Simulation summary

Ga₄NbNi₄ in P6₃/mmc, hexagonal was studied in PBEsol, at 300 K with vibrations, where its volume at 300 K with vibrations by PBEsol equals 13.60 Å³ per atom. Ga3Al2SiSb4 in P1 was studied in PBEsol, at 300 K with vibrations, where its volume at 300 K with vibrations by PBEsol equals 27.44 Å³ per atom. AsPrRh in I4₁md, tetragonal was studied in PBEsol, at 300 K with vibrations, where its volume at 300 K with vibrations by PBEsol equals 21.15 Å³ per atom. Ca3Ag3TlP2 in P-62m was studied in PBEsol, at 300 K with vibrations, where its volume at 300 K with vibrations by PBEsol equals 21.09 Å³ per atom. YCuAl in P-62m was studied in PBEsol, at 300 K with vibrations, where its volume at 300 K with vibrations by PBEsol equals 18.78 Å³ per atom. HoLaZn₂ in Fm-3m, cubic was studied in PBEsol, at 300 K with vibrations, where its volume at 300 K with vibrations by PBEsol equals 23.48 Å³ per atom. Li2Ti3CuBi3 in P63/mcm was studied in PBEsol, at 300 K with vibrations, where its volume at 300 K with vibrations by PBEsol equals 19.12 Å³ per atom. Within PBEsol, at 300 K with vibrations, LaP₂Ru₂ in I4/mmm, tetragonal is found to have a volume at 300 K with vibrations by PBEsol of 17.17 Å³ per atom.